DFT results

formula & space group & system & theory & remark & resonant frequency of phonon–defect scattering [THz] \\
\hline
c-boron nitride & - & Hf$_\text{B}$, in the q = +1 charge state & r2SCAN + T-matrix & not checked against measurements; the defect's scattering is probably a little low; a weak resonance can come from the cell's size & 3.6 \\
zinc-blende boron monophosphide & - & W$_\text{B}$, in the q = -1 charge state & HSE06 (partly with r2SCAN force constants) + T-matrix & not checked against measurements; from a small supercell, whose images affect the defect strongly & 3.2 \\
3C-carborundum & F$\bar{4}$3m, #216 & Te$_\text{C}$, net charge: +1, unpaired electrons: 1 & HSE06 (partly with r2SCAN force constants) + T-matrix & not checked against measurements; the defect's scattering is probably a little low; a weak resonance can come from the cell's size; leaves out scattering by the defect's spin or reorientation & 4.0 \\
zinc-blende indium monophosphide & F$\bar{4}$3m, #216 & vanadium substitutional on In, charge q = 0, 2S = 2 & PBEsol (partly with r2SCAN force constants) + T-matrix & not checked against measurements; leaves out scattering by the defect's spin or reorientation & 2.8 \\
C & Fd-3m & Cl on C's site, charge +2, 1 unpaired electron & PBEsol (partly with r2SCAN force constants) + T-matrix & not checked against measurements; leaves out scattering by the defect's spin or reorientation; from a small supercell, whose images affect the defect strongly; the force constants are rough & 4.9 \\
β-trisilicon tetranitride & - & Ge$_\text{Si}$, zero net charge & HSE06 (partly with r2SCAN force constants) + T-matrix & not checked against measurements; this method makes the pure crystal's conductivity far too high & 5.3 \\
diamond cubic elemental silicon & - & Ta$_\text{Si}$, neutral charge state with 1 unpaired electron & HSE06 (partly with r2SCAN force constants) + T-matrix & not checked against measurements; leaves out scattering by the defect's spin or reorientation; rough, as its electronic state depends on the k-points & 1.9 \\
wurtzite beryllium monoxide & - & Mg$_\text{Be}$, in the q = -2 charge state & HSE06 (partly with r2SCAN force constants) + T-matrix & not checked against measurements; the defect's scattering is probably a little low; a weak resonance can come from the cell's size & 3.5 \\
α-aluminum(III) oxide & - & Sb$_\text{Al}$, charge state -2, Sb relaxed off-center & PBEsol (partly with r2SCAN force constants) + T-matrix & not checked against measurements; the defect's scattering is probably a little low; a weak resonance can come from the cell's size; the change in the bonds probably reaches beyond the atoms calculated & 3.7 \\
wurtzite GaN & P63mc & interstitial Cu, charge +1 & r2SCAN + T-matrix & not checked against measurements; the defect's scattering is probably a little low; a weak resonance can come from the cell's size & 2.7 \\
IGZO (ZnInGaO$_4$) & R3m, #160 & Pt$_\text{Zn}$, ordered structure, charge state +2, 2 unpaired electrons & HSE06 (partly with r2SCAN force constants) + T-matrix & not checked against measurements; the defect's scattering is probably a little low; a weak resonance can come from the cell's size; leaves out scattering by the defect's spin or reorientation; the real, disordered material conducts heat much less well & 1.4 \\
cubic boron monoarsenide & - & Y$_\text{B}$, charge-neutral defect, Y relaxed from the lattice site to an interstitial-like position next to a vacancy & HSE06 (partly with r2SCAN force constants) + T-matrix & not checked against measurements; from a small supercell, whose images affect the defect strongly & 2.6 \\
wurtzite aluminium nitride & - & Mn$_\text{Al}$, charge q = 0, 2S = 4 & r2SCAN + T-matrix & not checked against measurements; leaves out scattering by the defect's spin or reorientation & 5.1 \\
aluminium antimonide (AlSb) & F$\bar{4}$3m, #216 & In$_\text{Al}$, zero net charge & r2SCAN + T-matrix & not checked against measurements & 1.5 \\
magnesium monoxide (MgO) & Fm$\bar{3}$m, #225 & As$_\text{O}$, q = +1, 2 unpaired spins & PBEsol (partly with r2SCAN force constants) + T-matrix & not checked against measurements; the defect's scattering is probably a little low; a weak resonance can come from the cell's size; leaves out scattering by the defect's spin or reorientation & 3.7 \\
alpha-germanium & - & Pt$_\text{Ge}$, zero net charge & PBEsol (partly with r2SCAN force constants) + T-matrix & not checked against measurements; rough, as its electronic state depends on the k-points; the host's gap nearly or wholly closes in this functional; rough, as an atom is too loosely held to be harmonic; the force constants are rough & 0.61 \\
zinc-blende GeSi & F-43m & Ta on Ge's site, ordered model, charge -1, 2 unpaired electrons & r2SCAN + T-matrix & not checked against measurements; leaves out scattering by the defect's spin or reorientation; the real, disordered material conducts heat much less well & 2.1 \\
cubic gallium monoarsenide & - & Gd$_\text{Ga}$, zero net charge & PBEsol (partly with r2SCAN force constants) + T-matrix & not checked against measurements; from a small supercell, whose images affect the defect strongly & 1.1 \\
rutile tin(IV) oxide & P4$_2$/mnm, #136 & O vacancy, zero net charge & r2SCAN + T-matrix & not checked against measurements; a lower structure may have been missed; this charge state may not be the stable one & 1.9 \\
rutile germanium(IV) oxide & - & In$_\text{Ge}$, in the q = -1 charge state & PBEsol (partly with r2SCAN force constants) + T-matrix & not checked against measurements; the defect's scattering is probably a little low; a weak resonance can come from the cell's size & 3.0 \\